Simulation summary

| formula | symmetry | system | functional | remark | result |
|---|---|---|---|---|---|
| PtIrGeSi | Pm | biaxially strained by -0.75% in the (010) plane | PBEsol | - | cell volume per atom 15 Å³ per atom |
| BaC4O4 | I41/amd | - | r2SCAN | doubtful | reciprocal of the direction-averaged inverse hole effective mass 2.703 m0 |
| Cs3InF6 | Fm-3m | - | SCAN+rVV10 | - | enthalpy of formation -3.0 eV/atom |
| Cu3InSb2 | Cmcm | - | PET-OMAD-S (machine-learned potential) | without LO-TO splitting | highest-frequency Γ mode without LO–TO splitting 240 cm^-1 |
| VMo3S7Se | P3m1 | - | PBEsol+DMFT | - | highest long-lived on-site d-electron moment in the paramagnetic (PM) phase 0.484 μB; max. instantaneous d moment 1.814 μB; quasiparticle mass enhancement 1/Z 1.446 |
| Mn3C4 | Immm | - | PBEsol | - | average DOS within approximately ±0.2 eV of the Fermi level 0.680 states/eV per atom; spin polarisation near the Fermi level 11.99 % |
| Ge2SnTiO6 | Fm-3m | - | r2SCAN | doubtful | reciprocal of the direction-averaged inverse hole effective mass 1.385 m0 |
| BaSb3 | P21/c | at p = 6 GPa | r2SCAN | - | ρ_calc 6.986 g/cm3; mean NN distance 2.991 Å; min. Ba–1NN distance 3.379 Å; maximum first-shell Ba–neighbour separation r_max 3.598 Å; ΔV/V_0 -20.08 % |
| ordered Hg0.2Zn0.8S0.6Se0.4 | Imm2 | biaxially strained by -2.4% in the (100) plane | r2SCAN | - | energy relative to the unstrained structure 10.09 meV per atom; average in-plane normal stress (+ tensile, − compressive) -3.013 GPa |
| Au7Ag2 | P-31m | - | BEEF-vdW | - | average DOS within approximately ±0.2 eV of the Fermi level 0.264 states/eV per atom |
| Ni7AuAl4 | Pm | - | MACE-MPA-0 (machine-learned potential) | without LO-TO splitting | highest-frequency Γ mode without LO–TO splitting 338 cm^-1 |
| ordered ZrSe1.2Te0.8 | P-3m1 | biaxially strained by +1% in the (0001) plane | r2SCAN+rVV10 | - | average DOS within approximately ±0.4 eV of the Fermi level 0.238 states/eV per atom; energy relative to the unstrained structure 1.561 meV per atom; average in-plane normal stress (+ tensile, − compressive) 0.975 GPa |
| Sc5Co4Sn | P4/mmm | - | PBEsol | - | bulk modulus B 111 GPa |
| Pb2Zr3O8 | C2/m | +1% biaxial strain in the (010) plane | MN12-SX | - | calculated direct band gap 4.773 eV |
| MnRh3O8 | R-3m | - | GAM | doubtful | reflectance at 589 nm 23.09 %; index of refraction n for 589 nm light 2.550; extinction coefficient at 589 nm 0.812; index of refraction n for 193 nm light 1.338; extinction coefficient at 193 nm 2.052 |
| ordered In0.5Ga0.25Al0.25As | P3m1 | - | PBEsol | - | bulk modulus B 61 GPa |